DFT results

PET-OMAD-S (machine-learned potential) predicts that RbMgAsCl6 (P312) has a shear modulus (Hill average) of 7.60 GPa, a Young's modulus (Hill average) of 19.88 GPa, an elastic constant C11 of 34.69 GPa, an elastic constant C12 of 16.54 GPa, an elastic constant C13 of 10.23 GPa and an elastic constant C33 of 20.38 GPa.

PBEsol gives ZrRh2Ga (I4/mmm) a volume of 15.2 Å³ per atom.

r2SCAN+D3(BJ) predicts that 1T-vanadium(IV) selenide (+3% shear strain between [1-100] and [11-20]) has a density of states within about 0.2 eV of the Fermi level of 0.428 states/eV per atom, a mean Fermi velocity of 2.306 10⁵ m/s, a spin polarisation near the Fermi level of 78.40 %, a largest spin moment on one atom of 1.312 μB, an energy relative to the unstrained cell of -0.186 meV/atom and a shear stress of 0.407 GPa.

PBEsol gives Heusler HfPd2Sn an energy of formation of -0.74 eV per atom.